Computed values

| Compound | Case | Theory | Remark | Result |
|---|---|---|---|---|
| bilayer of HfSSe (S-Hf-Se from the bottom) on GaSe midway between AbbA BaC and AbbA CbA stacking | sites lettered from the bottom, anions in capitals, strained to a common lattice | optB86b-vdW | not checked against measurements | electrostatic potential jump from the vacuum below to the vacuum above -67.7 mV |
| WSi2N4/WSi2N4 bilayer at 0° twist in AbBcBbA BcCaCcB registry | under a vertical pressure of 4 GPa, sites lettered from the bottom, anions in capitals | HSE06-D3(BJ) on r2SCAN+rVV10 geometries | not checked against measurements | electrostatic potential jump from the vacuum below to the vacuum above 239.1 mV |
| AbbA BcA-stacked PtSSe/GaS heterobilayer with PtSSe on top (Se-Pt-S from the bottom) | sites lettered from the bottom, anions in capitals, strained to a common lattice | HSE06-D3(BJ) on r2SCAN+rVV10 geometries | not checked against measurements | electrostatic potential jump from the vacuum below to the vacuum above -881.9 mV |
| bilayer of α-In2Se3-type In2Te3 (fourfold side down) in AbBcA AcCbA stacking | sites lettered from the bottom, anions in capitals | optB86b-vdW | not checked against measurements; rough, as the gap is nearly or fully closed; a layer's own planes slip at some shifts, so it may keep its form only by symmetry | electrostatic potential jump from the vacuum below to the vacuum above -1396.4 mV |
| PtSSe (S-Pt-Se upward) on SnS2, AbC AcB stacked heterobilayer | sites lettered from the bottom, anions in capitals, strained to a common lattice | rev-vdW-DF2 | not checked against measurements | electrostatic potential jump from the vacuum below to the vacuum above 697.9 mV; interlayer shear mode of rigid layers 16.8 cm^-1; interlayer breathing mode frequency in the rigid-layer approximation 31.2 cm^-1 |
| bilayer of GaSe-type Ga2SSe (Se-Ga-Ga-S from the bottom) on ZrS2 midway between AbC AccA and AbC BaaB stacking | sites lettered from the bottom, anions in capitals, strained to a common lattice | HSE06-D3(BJ) on r2SCAN+rVV10 geometries | not checked against measurements | electrostatic potential jump from the vacuum below to the vacuum above -184.6 mV |
| bilayer of GaSe-type GaInS2 (S-Ga-In-S from the bottom) on HfSe2 in AbC AccA stacking | sites lettered from the bottom, anions in capitals, strained to a common lattice | HSE06-D3(BJ) on r2SCAN+rVV10 geometries | not checked against measurements | electrostatic potential jump from the vacuum below to the vacuum above -405.2 mV |
| antiparallel bilayer of GaSe-type AlSe on GaSe midway between AbbA BaaB and AbbA CbbC stacking | sites lettered from the bottom, anions in capitals, strained to a common lattice | optB86b-vdW | not checked against measurements | electrostatic potential jump from the vacuum below to the vacuum above 35.6 mV |
| parallel (P) GaSe-type AlS on HfS2, stacked AbC BccB from bottom to top | sites lettered from the bottom, anions in capitals, strained to a common lattice | HSE06-D3(BJ) on r2SCAN+rVV10 geometries | not checked against measurements | electrostatic potential jump from the vacuum below to the vacuum above 0.1 mV |
| AP-stacked heterobilayer of GaSe-structured AlSe over HfSe2 with the AbC BaaB stacking sequence | sites lettered from the bottom, anions in capitals, strained to a common lattice | rev-vdW-DF2 | not checked against measurements | electrostatic potential jump from the vacuum below to the vacuum above -0.6 mV; interlayer shear mode of rigid layers 11.7 cm^-1; interlayer breathing mode frequency in the rigid-layer approximation 28.3 cm^-1 |
| ZrSSe(S-Zr-Se)/SnS2 in AbC AbC stacking, ZrSSe on top and its atoms listed from the bottom | sites lettered from the bottom, anions in capitals, strained to a common lattice | HSE06-D3(BJ) on r2SCAN+rVV10 geometries | not checked against measurements | electrostatic potential jump from the vacuum below to the vacuum above -1.4 mV |
| antiparallel bilayer of H-WTe2 on PtS2 midway between AbC AcA and AbC BaB stacking | sites lettered from the bottom, anions in capitals, strained to a common lattice | rev-vdW-DF2 | not checked against measurements | electrostatic potential jump from the vacuum below to the vacuum above 357.3 mV |
| bilayer of GaSe-type Ga2SSe (Se-Ga-Ga-S from the bottom) on GaSe in AbbA CaaC stacking | sites lettered from the bottom, anions in capitals, strained to a common lattice | optB86b-vdW | not checked against measurements | electrostatic potential jump from the vacuum below to the vacuum above -240.3 mV; interlayer shear mode of rigid layers 13.7 cm^-1; interlayer breathing mode frequency in the rigid-layer approximation 25.9 cm^-1 |
| 4-layer GaS stack in AbbA BccB CaaC AccA stacking order | sites lettered from the bottom, anions in capitals | HSE06-D3(BJ) on r2SCAN+rVV10 geometries | not checked against measurements | electrostatic potential jump from the vacuum below to the vacuum above -14.1 mV; out-of-plane 2D polarization (positive upward) -0.125 pC/m |
| antiparallel bilayer of H-WTe2 on HfS2 in AbC AcA stacking | sites lettered from the bottom, anions in capitals, strained to a common lattice | optB86b-vdW | not checked against measurements; rough, as the gap is nearly or fully closed | electrostatic potential jump from the vacuum below to the vacuum above 459.3 mV; interlayer shear mode of rigid layers 16.0 cm^-1; interlayer breathing mode frequency in the rigid-layer approximation 28.7 cm^-1 |
| bilayer of ZrSSe (S-Zr-Se from the bottom) on ZrSSe (Se-Zr-S from the bottom) in AcB CaB stacking | sites lettered from the bottom, anions in capitals | optB86b-vdW | not checked against measurements | electrostatic potential jump from the vacuum below to the vacuum above -19.4 mV; interlayer shear mode of rigid layers 14.4 cm^-1; interlayer breathing mode frequency in the rigid-layer approximation 34.6 cm^-1; difference in mean electrostatic potential at the atomic sites (upper layer minus lower) -14.3 mV |
| SnSSe (S-Sn-Se upward) on SnSe2, AbC BaC stacked heterobilayer | sites lettered from the bottom, anions in capitals, strained to a common lattice | rev-vdW-DF2 | not checked against measurements | electrostatic potential jump from the vacuum below to the vacuum above 147.4 mV; interlayer shear mode of rigid layers 20.1 cm^-1; interlayer breathing mode frequency in the rigid-layer approximation 27.9 cm^-1 |
| SnSe2 with a parallel MgBr2 layer on top in AbC CaB stacking | sites lettered from the bottom, anions in capitals, strained to a common lattice | optB86b-vdW | not checked against measurements | electrostatic potential jump from the vacuum below to the vacuum above 71.5 mV |
| vertically stacked bilayer of SnSSe over HfSe2 (SnSSe ordered S-Sn-Se from below) in AbC CbA stacking | sites lettered from the bottom, anions in capitals, strained to a common lattice | rev-vdW-DF2 | not checked against measurements; rough, as the gap is nearly or fully closed | electrostatic potential jump from the vacuum below to the vacuum above 323.0 mV |
| a bilayer of GaSe-type GaInS2 (S-In-Ga-S from the bottom) on GaSe in AbbA BaaB stacking | sites lettered from the bottom, anions in capitals, strained to a common lattice | optB86b-vdW | not checked against measurements | electrostatic potential jump from the vacuum below to the vacuum above 246.6 mV; interlayer shear mode of rigid layers 13.4 cm^-1; interlayer breathing mode frequency in the rigid-layer approximation 27.3 cm^-1 |
| a bilayer of HfSSe (S-Hf-Se from the bottom) on SnS2 in AbC BaC stacking | sites lettered from the bottom, anions in capitals, strained to a common lattice | rev-vdW-DF2 | not checked against measurements | electrostatic potential jump from the vacuum below to the vacuum above 7.2 mV; interlayer shear mode of rigid layers 17.0 cm^-1; interlayer breathing mode frequency in the rigid-layer approximation 32.3 cm^-1 |
| bilayer of H-WSTe (S-W-Te from the bottom) midway between AbA BaB and AbA CbC stacking | sites lettered from the bottom, anions in capitals | HSE06-D3(BJ) on r2SCAN+rVV10 geometries | not checked against measurements | electrostatic potential jump from the vacuum below to the vacuum above 2874.8 mV |
| a bilayer of BiTeBr (Te-Bi-Br from the bottom) in AbC CbA stacking | sites lettered from the bottom, anions in capitals | HSE06-D3(BJ) on r2SCAN+rVV10 geometries | not checked against measurements | electrostatic potential jump from the vacuum below to the vacuum above -1712.1 mV |